GGA-PBEsol gives randomly placed Al vacancies in TiAl (P4/mmm) (11.8 per 100 lattice sites, or 24% of the Al sites) (remark: the lattice partly rebuilt itself on relaxing; a cell changed shape, which a film might not allow) a typical nearest-neighbor distance d(Al–Al) of 2.69 Å, a typical distance d(Al–Ti) to the closest Ti atom of 2.68 Å and a typical nearest-neighbor distance d(Ti–Ti) of 2.70 Å. r²SCAN gives cleavage along the (111) plane of RuSi (Pm3̄m, no. 221) (complementary Ru- and Si-terminated surfaces, initial interplanar distance 0.84 Å at the cleavage plane) a tensile stress across the cleavage plane when rigidly opened by 1.4 Å of 17.8 GPa, a tensile stress across the cleavage plane when rigidly opened by 1.9 Å of 9.48 GPa, a tensile stress across the cleavage plane when rigidly opened by 2.6 Å of 3.54 GPa and a tensile stress across the cleavage plane when rigidly opened by 3.6 Å of 1.22 GPa. LAK on r2SCAN geometries gives an In atom (bonded to 5 O; 3.37 Å from the defect) at interstitial H (charge +1; as a hydroxyl; nearest metals Zn at 2.4 Å, In at 2.6 Å, In at 2.7 Å, Ga at 2.9 Å and In at 3.4 Å) in amorphous InGaZnO4 of low density (5.53 g/cm³) (remark: such values missed their lab check, which had only other elements; a learned potential made the glass; includes a lasting rearrangement of the glass) a ¹¹⁵In NMR quadrupolar coupling parameter C_Q of 171 MHz. r2SCAN on HSE06 geometries gives Ti(Hf) in ordered Hf₀.₅Zr₀.₅O₂ (Pc, no. 7) (polar orthorhombic phase, Hf and Zr in alternate (001) planes, charge -2, spin 1, about C1 symmetry, nucleus: O with 2 Zr at 2.11 to 2.18 Å, 1 Hf at 2.18 Å and 1 Ti at 2.19 Å, 2.19 Å from the atom with the most spin) (remark: in a test radical the isotropic part was over 25% off the all-electron value) a ¹⁷O isotropic hyperfine coupling constant of 0.47 MHz and an anisotropic ¹⁷O hyperfine coupling constant b (A∥ = a + 2b) of 0.54 MHz. r2SCAN+rVV10 gives the reaction La-O + H2O → La-OH + H-O of one molecule with one La-O bond in a-La₂Si₂O₇ (at one representative 2.43 Å La–O bond, attacked La coordinated by 8 O, leaving O by 1 Si and 2 La at 108° and 157° to that bond) (remark: a learned potential made the glass; other bonds change too; rough, as the saddle's unstable mode wasn't resolved) a transition-state ΔZPE with respect to the free molecule and the bare glass of 0.07 eV. r²SCAN predicts that NbAl₃(110) (I4/mmm, no. 139) (D022 structure, 16.3 Å slab, relaxed in the 1×1 cell, cut between atomic planes 1.35 Å apart, with Al outermost on one side and Nb and Al on the other, on the side cut with Nb and Al outermost, for the Nb atom 1.10 Å below the outermost atom) (remark: r2SCAN probably overstates the clean faces' magnetism) has an outward displacement from the ideal bulk position of -1.11 Å, a lateral atomic relaxation from the bulk-truncated position of 2.54 Å, a Bader charge of -0.21 e and a shortest Nb-Al interatomic distance of 2.701 Å. r²SCAN predicts that the H interstitial at the coincidence interface between tetragonal WSi₂(110) and Ta-terminated TaN(0001) (WC structure) (Γ = 1/0.71 atoms/nm², 4:9 interface supercell, twisted by 0.2°, TaN lattice strained 3.1% and 2.3%) (remark: this method missed its lab check; an idealized interface, with no sites tried inside the TaN; the host has moments that may be an artifact; the conductor would break within itself first) has a Rice-Wang change in work of separation per solute atom, solute on the WSi₂ fracture surface (negative if embrittling) of -0.59 eV and a ΔW_sep (solute on the WSi₂ fracture surface) of -0.13 J/m^2. HSE predicts that Sr(Al) in AlN (lowest-energy configuration for each charge state) (remark: not checked against measurements) has a minimum principal component of the elastic dipole tensor for q = 0 (positive = expansive) of 18.4 eV, an intermediate eigenvalue of the elastic dipole tensor in charge state 0 (positive for lattice expansion) of 21.6 eV and a highest principal component of the elastic dipole tensor, P_max (charge state 0, positive for expansion of the host) of 24.3 eV. PBE0-D3(BJ)//ωB97X-D3(BJ) gives the reactant complex of the gas-phase insertion NbBr5 + SiH2 → Nb(SiH2Br)Br4 (singlet) (remark: not checked against measurements) a ΔH(298 K) relative to separated reactants of -136.1 kJ mol⁻¹. transition-state theory on HSE06-D3(BJ)//r2SCAN+rVV10 with a CCSD(T) cluster correction predicts that the reaction O-SiH3* + NH2 → O-SiH2* + NH3 (hydrogen abstraction by a radical; following O-H* + SiH3(NiPr2) → O-SiH3* + HNiPr2; the grafted Si is bonded to one O of the surface) on α-cristobalite SiO2(101) with 4.9 single silanols per nm² (1.63 nm² cell) (remark: not checked against measurements; depends by tenths of an eV on whether the radical is hydrogen-bonded; depends on whether the radical takes a hydrogen bond) has a log10 surface reaction rate constant (s⁻¹, from the adsorbed state, 300 °C) of 7.6 and a log10 surface reaction rate constant (s⁻¹, from the adsorbed state, 400 °C) of 8.1. B2GP-PLYP-D3(BJ)//ωB97X-D3(BJ) predicts that dissociative electron ionisation of an isolated SiCl₃(OSiH₃) molecule into SiCl₂(OSiH₃)⁺, atomic chlorine and 2 outgoing electrons (remark: not checked against measurements) has a thermochemical threshold at 0 K of 11.98 eV. r2SCAN+rVV10 gives TaCl₅/m-HfO₂(1̄11) (clean surface) (intact molecule, surface coverage 0.76 nm^-2) a shortest Cl-Hf bond length between adsorbate and surface of 2.68 Å, a shortest Ta-O bond length between adsorbate and surface of 1.88 Å and a largest change in Ta-Cl bond length on adsorption of 0.217 Å.